Computed values

SiTe3Tl2 (P-1); r2SCAN+rVV10; closest Si–Te contact distance: 2.47 angstrom; closest Tl–Te contact distance: 3.23 angstrom